At the r2SCAN level, the Cr2VBO6(001) surface in P-1, #2 shows an E_surf of 1.7 J m-2. According to r2SCAN, the Ag2Ta4O11(10-14) surface in R-3c, #167 has an E_surf of 1.1 J m-2. At the r2SCAN level, the (110) face of magnesium orthogermanate (Mg2GeO4) in P4122, #91 shows an E_surf of 1.1 J m-2. According to r2SCAN, the (100) surface of Pt3AgSn4 in Cmce has an E_surf of 0.9 J m-2. According to r2SCAN, the HfCoGe(101) surface in Pnma, #62 has an E_surf of 1.9 J m-2. At the r2SCAN level, the Ca2CdO3(102) surface in Fddd, #70 shows an E_surf of 1.0 J m-2. At the r2SCAN level, the (001) surface of BAs in P42/mnm shows an E_surf of 1.1 J m-2. According to r2SCAN, the Cu2ThTi2O7(113) surface in P42212, #94 has an E_surf of 1.0 J m-2. At the r2SCAN level, the Zr2W3Re(10-17) surface in R-3m, #166 shows an E_surf of 3.3 J m-2. At the r2SCAN level, the (11-20) surface of Hf2In in P63/mmc shows an E_surf of 1.6 J m-2. According to r2SCAN, the (010) surface of TlTaO4 in P2/c has an E_surf of 0.6 J m-2. At the r2SCAN+rVV10 level, the Pt2BP7F24(10-1) surface in Pm, #6 shows an E_surf of 0.1 J m-2.